First-principles data

AgBi3O6 [P2/m, monoclinic], on the lattice of CuBi3O6
functional: r²SCAN
computed minimum vertical band gap: 0.876 eV

Ti2Co3Sn2 [R3m, rhombohedral]
functional: GGA-PBEsol
total magnetic moment per atom: 0.14 μ_B/atom

Y5Ti3N8 [R-3m], +0.8% uniaxial strain along [1-100]
functional: r²SCAN
cell parameter a: 6.577 angstrom
c: 16.10 angstrom
crystal density: 5.810 g/cc
avg. NN distance r_NN: 2.266 angstrom
shortest bond length from Y to its first coordination sphere: 2.321 angstrom
maximum first-shell Y–neighbour separation r_max: 2.434 angstrom

Lu4AsTe3 [Cmmm, orthorhombic], at 1 GPa
functional: r²SCAN
average DOS within approximately ±0.2 eV of the Fermi level: 0.377 states/eV per atom

HfZr5C3N3 [Cm, monoclinic]
functional: r²SCAN
formation enthalpy: -1.41 eV/atom

MnFe4Pt3Pd4 [Pmmm], +4.5% shear strain between [100] and [010]
functional: r²SCAN
remark: not the ground state
average DOS within approximately ±0.4 eV of the Fermi level: 0.647 states/eV per atom
spin polarization P close to the Fermi level: -50.09 %
highest spin magnetic moment among all atomic sites: 3.958 μB

CaBi2TiO6 [R3]
functional: SevenNet-0 (machine-learned potential)
remark: without LO-TO splitting
ω_max(Γ): 618 cm⁻¹

C14H10N4 [P-1, triclinic]
functional: LDA
remark: doubtful: it includes the strain energy of another functional's geometry
formation enthalpy: 0.05 eV/atom

MoRuIrO6 [P3m1, trigonal], -2.4% biaxial strain in the (0001) plane
functional: PET-OMat-S (machine-learned potential)
strain energy: 14.79 meV/atom
average in-plane normal stress (+ tensile, − compressive): -9.639 GPa

C7H7BrN2S [P-1, triclinic], at 2 GPa
functional: rVV10
hole effective mass m_h* harmonically averaged over directions: 2.736 m0

PbNiC2O6 [R-3m, rhombohedral], at 7.5 GPa
functional: r²SCAN
total magnetic moment per atom: 0.20 μ_B/atom

K2ZrPoO6 [Fm-3m, cubic]
functional: SCAN+rVV10
electron effective mass: 0.33 m0

Pd3Bi2Se2 [C2/m, monoclinic], -1.5% uniaxial strain along [001]
functional: GGA-PBEsol
average DOS within approximately ±0.4 eV of the Fermi level: 0.339 states/eV per atom
strain energy: 0.743 meV/atom
uniaxial tensile stress (negative in compression): -0.708 GPa

HfZrSe2Te2 [C2/m, monoclinic]
functional: r2SCAN+D3(BJ)
remark: without LO-TO splitting
ω_max(Γ): 228 cm⁻¹

As2STe2 [P2/m, monoclinic]
functional: PBEsol+D3(BJ)
remark: doubtful: the gap is so narrow that the bands may be inverted
hole effective mass m_h* harmonically averaged over directions: 0.248 m0

monoclinic aluminum niobate, +1.5% uniaxial strain along [010], other dimensions held
functional: GGA-PBEsol
remark: doubtful
electron effective mass: 1.30 m0